Simulation summary

DFT (r2SCAN) gives RhAl7 (#123) an average volume per atom of 15.1 Å³/atom.

hybrid DFT (HSE06) gives Ba2Ga4TeSe7 (Pm) a density of 4.819 g cm⁻³, a mean nearest-neighbour distance of 2.566 angstrom, a cell length a of 6.367 angstrom, a lattice parameter b of 11.59 angstrom, a unit-cell edge length c of 6.547 angstrom and an interaxial angle β in the conventional cell of 118.4 deg.

DFT (PBEsol) predicts that Ga3AlAs2Sb2 (#35) (remark: without LO-TO splitting) has a highest Γ-point phonon frequency of 330 1/cm.

PBEsol+D3 predicts that Cs2GeCl5Br (#107) has an average volume per atom of 28.2 Å³/atom.

DFT (r2SCAN) predicts that InGaSb2 (Pmc21) has an average volume per atom of 31.9 Å³/atom.

PBEsol+D3(BJ) predicts that Cd2ZnSSe2 (#156) has a lowest Γ-point phonon frequency excluding acoustic modes (imaginary reported as negative) of 27.84 1/cm.

DFT (PBEsol) gives ScNiCuAl (#216) a density of states within about 0.2 eV of the Fermi energy of 0.587 states/eV per atom, a Fermi-surface average of vF of 4.647 10⁵ m/s, a G_VRH of 53.87 GPa, a VRH Young's modulus of 142.2 GPa, a stiffness matrix element C11 of 183.9 GPa and a stiffness matrix element C12 of 105.0 GPa.

HISS+SOC gives Ga5Al2SbAs6 (#160) an average volume per atom of 23.3 Å³/atom.

hybrid DFT (HSE06) gives CsKNa2Se2 (#99) an average volume per atom of 31.8 Å³/atom.

DFT (PBEsol) predicts that WNb2CN2 (#38) has a bulk modulus B0 of 356 GPa.

DFT (r2SCAN) gives WInO4 (#14) (-3.6% uniaxial strain parallel to [100]) a density of states within about 0.4 eV of the Fermi energy of 0.399 states/eV per atom, a strain energy per atom of 7.228 meV/atom and an axial stress under uniaxial loading (tensile positive) of -5.244 GPa.

PET-MAD-S 1.6 (machine-learned potential) gives KLaTe2 (#160) a G_VRH of 13.87 GPa, a VRH Young's modulus of 35.01 GPa, a stiffness matrix element C11 of 46.61 GPa, a stiffness matrix element C12 of 15.45 GPa, a stiffness matrix element C13 of 13.51 GPa and a stiffness matrix element C33 of 42.99 GPa.

optPBE-vdW predicts that BaPtCuGe2 (#119) has an average volume per atom of 22.1 Å³/atom.

DFT (PBEsol) gives BeCdSe2 (#8) (remark: without LO-TO splitting) a highest Γ-point phonon frequency of 501 1/cm.

WC predicts that MgPbP2O8 (#12) (remark: doubtful) has an electron effective mass m* of 0.85 m_e.

DFT (PBEsol) predicts that Na7TaO6 (#146) has a lowest Γ-point phonon frequency excluding acoustic modes (imaginary reported as negative) of 71.14 1/cm, an average electronic part of the relative permittivity of 3.333, an isotropically averaged refractive index n(λ → ∞) of 1.826 and a birefringence (ne − no) of -0.023.